Calculated properties

Task: estimate the DFT-r2SCAN result for CrHf2Mn (Fm-3m, #225) (-3% strain applied along the [111] axis).
Answer: density of states N(E) averaged over approximately EF ± 0.2 eV 0.595 states/eV per atom, Fermi-surface average of vF 3.512 10⁵ m/s, DOS spin polarization near EF -72.03 %, largest atomic spin magnetic moment 2.802 μB, strain energy 8.131 meV/atom and longitudinal stress in uniaxial tension (+) or compression (−) -5.264 GPa

Q: What does DFT-r2SCAN give for AsGa6N2P3 (P3m1, #156)?
A: The ρ_calc is 4.834 g/cc, the mean distance to the closest neighbouring atom is 2.165 Å, the a-axis length is 3.665 Å, the length of lattice vector c is 18.14 Å and the mean first-shell distance at the Ga site is 2.234 Å.

Q: What does r²SCAN-L give for PdGeSe4 (P2/m) (+3% biaxial strain in the (100) plane)?
A: The density of states N(E) averaged over approximately EF ± 0.2 eV is 0.218 states/eV per atom.

Q: What does DFT-r2SCAN give for ScInN2 (R-3m) (on the lattice of YScN2)?
A: The lowest zone-center optical phonon frequency (negative if imaginary) is 102.5 cm⁻¹.